Calculated properties

[scalar-relativistic r2SCAN] Ti–Ge pair (neutral atoms, isolated), lowest-lying electronic state obtained: gap from the lowest to the next electron configuration found with the atoms 0.8 Å apart = 0.01 eV, gap from the lowest to the next electron configuration found with the atoms 0.9 Å apart = 0.99 eV, gap from the lowest to the next electron configuration found with the atoms 1 Å apart = 0.90 eV, gap from the lowest to the next electron configuration found with the atoms 1.1 Å apart = 0.56 eV, gap from the lowest to the next electron configuration found with the atoms 1.2 Å apart = 0.19 eV, gap from the lowest to the next electron configuration found with the atoms 1.3 Å apart = 0.40 eV
[r2SCAN+rVV10//rev-vdW-DF2] reaction Mo(CH2CHCH2)Cp(CO)2* → Mo(CH2CHCH2)(CO)2* + (Cp)* on Mo(110) precovered with 1.7 (Cp) per nm², 1.75 nm² surface supercell (remark: the same calculation in rev-vdW-DF2 missed its lab check on clean surfaces' barriers; an adsorbed state may be short-lived; a lower path may have been missed; only an estimate, as no saddle converged; DFT didn't follow the whole path): intrinsic activation energy of the surface step, from the adsorbed reactant = 2.80 eV